Computed values

| Compound | Space group | Theory | Result |
|---|---|---|---|
| tetragonal KCmS$_4$ | #125 | r2SCAN | abs(C$_Q$) for S 43.1 MHz; highest S NQR frequency 21.6 MHz |
| MnHfCl6 | R-3 | r2SCAN+U+rVV10 | hole effective mass m$_h$* in the (001) plane 3.9 m0; m$_h$* (∥ c) 15 m0 |
| Sr2Cu3AgGa4 | P-4m2 | r2SCAN | average QTAIM charge of Sr 1.38 e; average QTAIM charge of Cu -0.50 e; average QTAIM charge of Ag -0.57 e; average QTAIM charge of Ga -0.17 e |
| monoclinic K$_2$AgPuCl$_6$ | #14 | r2SCAN+U | spin splitting between the valence band edges 0.62 eV; spin splitting between the conduction band edges 1.64 eV |
| tetragonal LaAuSb$_2$ | #139 | r2SCAN+rVV10 | bulk modulus B 75 GPa |
| monoclinic Ca$_3$Pd$_2$Zn$_4$ | #12 | r2SCAN | bulk modulus B 53 GPa |
| tetragonal Ba$_2$MgZn$_3$Ga$_4$ | #115 | r2SCAN | modulus of rigidity 32.9 GPa; Young's modulus 80.7 GPa; Poisson coefficient 0.23; D$_{calc}$ 5.63 g/cm3; modulus of hydrostatic compression 49.2 GPa; universal elastic anisotropy index 0.35 |
| monoclinic Na$_4$PtSc$_3$O$_8$ | #12 | r2SCAN | modulus of the Pt atomic spin moment with SO coupling 0.46 μB |
| cubic FrMn$_2$F$_6$ | #227 | r2SCAN+U | average volume per atom 17 Å^3/atom |
| tetragonal MgGa$_3$ | #139 | r2SCAN | unscreened intraband plasma energy 9.73 eV; lowest plasmon energy ħω_pl 13.63 eV; Q$_{LSP}$ (−ε′/ε″) at 633 nm 1.7; solar absorptance of an opaque sample 13 %; visible light transmission (VLT) through a 10 nm film 8 %; energy width ΔE of the hyperbolic window 0.00 eV |
| rhombohedral Rb$_4$LaNp$_3$Se$_8$ | #166 | r2SCAN+rVV10 | Rb 4p orbital occupancy per atom 6.0; mean energy of the filled rubidium 4p states measured from the valence band edge -11.59 eV; La 5d orbital occupancy per atom 1.7; La 4f orbital occupancy per atom 0.2; mean energy of the filled lanthanum 4f states measured from the valence band edge -2.03 eV; Np 6d orbital occupancy per atom 1.9 |
| orthorhombic HfNiGe | #62 | r2SCAN | 400–700 nm absorption cross section per volume of a sphere in water in the small-particle limit 13 μm²/μm³; 700–1350 nm absorption cross section per volume of a sphere in water in the small-particle limit 3.9 μm²/μm³ |
| tetragonal lanthanum diselenide | #129 | r2SCAN+rVV10 | L* 53; CIELAB a* 24; CIELAB b* 0.00; C* 24 |
| tetragonal CaCd$_2$F$_6$ | #136 | r2SCAN | average volume per atom 15 Å^3/atom |
| orthorhombic NbNiB$_3$ | #63 | r2SCAN | elastic tensor component C$_{11}$ 470 GPa; elastic tensor component C$_{12}$ 160 GPa; elastic tensor component C$_{13}$ 160 GPa; elastic tensor component C$_{22}$ 594 GPa; elastic tensor component C$_{23}$ 126 GPa; elastic tensor component C$_{33}$ 593 GPa |
| cubic Zn$_4$P$_6$ON$_{12}$ | #217 | r2SCAN | elastic tensor component C$_{11}$ 264 GPa; elastic tensor component C$_{12}$ 121 GPa; elastic tensor component C$_{44}$ 108 GPa |